LaLuCO (space group R3m)
functional: r2SCAN meta-GGA
remark: doubtful: it includes the strain energy of another functional's geometry
formation enthalpy: -1.80 eV/atom

HfZr₃O₈ (space group No. 38), neutral Hf-on-Zr antisite (site 2 of 2), calculated in a cell of 24 atoms
functional: DFT (PBEsol)
average displacement of first-nearest-neighbor atoms away from the defect site: -0.007 Å
largest atomic shift in the host crystal: 0.010 Å

GaAl2F9 (space group Cmmm), Cl substituting for F (site 4 of 4), 1 in 18
functional: r2SCAN meta-GGA
cell parameter a: 5.307 Å
b: 15.81 Å
⟨d_NN⟩ (dopant site, 2-fold coordination): 2.178 Å
change in average atomic volume: 4.498 %

NaLiTaNbO₆ (space group No. 146)
functional: DFT (PBEsol)
shear modulus (VRH average): 37.69 GPa
polycrystalline Young's modulus (Hill): 98.24 GPa
elastic stiffness coefficient c11: 211.5 GPa
elastic stiffness coefficient c12: 112.4 GPa
elastic stiffness coefficient c13: 23.16 GPa
elastic stiffness coefficient c33: 100.8 GPa

TaGe2 (space group P3212), neutral C interstitial, 27-atom cell, Ta-rich
functional: PET-MAD-S 1.6 (machine-learned potential)
energy of formation: 3.33 eV

GaTa4Se8 (space group F-43m), (001) surface, 5.2 Å film
functional: DFT (PBEsol)
WF: 4.68 eV

BiSbSeTe2 (space group R3m), sheet, 2 layers
functional: revPBE+D3(BJ)
remark: doubtful
CBM depth below vacuum: 4.27 eV

Ge4SSe2Te (space group Pm), I substituting for Se (site 1 of 2), 1 in 8
functional: rVV10
cell parameter a: 4.610 Å
b: 3.966 Å
c lattice constant: 11.36 Å
⟨d_NN⟩ (dopant site, 3-fold coordination): 3.063 Å
change in average atomic volume: 1.143 %

CSi₃ (112̄0) (space group No. 160), film thickness 9.9 Å
functional: DFT-LDA
electronic DOS in a window of about ±0.2 eV centered on the Fermi energy: 0.306 states/eV per atom

WMoSe₄ (space group No. 187), Ta incorporated on the W sublattice, substituted fraction x = 1/4
functional: DFT (PBE)
remark: doubtful: the moment doesn't fit the electron count, so bands are partly filled on this k-mesh
net spin magnetic moment per cell: 0.625 μ_B
maximum spin magnetic moment on a single atom: 0.139 μ_B

Li₂Sn₅ (1 0 0) (space group No. 127), film thickness 10.2 Å
functional: PET-MAD-S 1.6 (machine-learned potential)
specific surface energy: 0.48 J m⁻²

GeSi3O8 (space group Immm), Al substituting for Ge, 1 in 4
functional: DFT (PBEsol)
cell parameter a: 5.457 Å
b: 5.977 Å
c lattice constant: 6.043 Å
⟨d_NN⟩ (dopant site, 6-fold coordination): 1.865 Å
change in average atomic volume: -0.307 %